DFT results

Calculations on CaY2Sb3 (calcium yttrium antimonide) [Immm, No. 71] with r2SCAN yield an atomic volume of 30.7 Å3/atom. Calculations on GaTaW8Se3S15 [P3m1] with r²SCAN+rVV10 (remark: with spin-orbit coupling) yield a signed distance to the hull of all other phases (positive above) of 51 meV atom⁻¹. Calculations on MnAs2 [Pnnm] with r2SCAN yield an atomic volume of 18.5 Å3/atom. Calculations on CdBeSiS4 [I-4] with r²SCAN+rVV10 yield a modulus of elasticity in shear of 29 GPa and a Young's modulus (Y) of 75 GPa. Calculations on Cs10Mg7Zn3As10 (cesium magnesium zinc arsenide) [C222, No. 21] with HSE06 yield a calculated energy gap of 1.52 eV. Calculations on the Ti-Cu-In compound TiCu5In2 [P4/mmm, No. 123] with r2SCAN yield a calculated energy gap of 0.00 eV. With r2SCAN, we obtain for the (100) surface of rutile NbO2 [P42/mnm] an E_ads(H) from r2SCAN of -0.08 eV. Calculations on LuSb3O9 [P2_1/m, No. 11] with r2SCAN yield a theoretical density of 7.28 g/cm³, a signed distance to the hull of all other phases (positive above) of -11 meV atom⁻¹ and a cohesive energy of the solid of 4.86 eV per atom.